First-principles data

Si2GeO6 [C2, #5], biaxial ε∥ = +0.75%, (001) plane by HSE06@PBE → theoretical band gap 6.5 eV
TaV2RuCN3 [P3m1] by vdW-DF → theoretical band gap 0.0 eV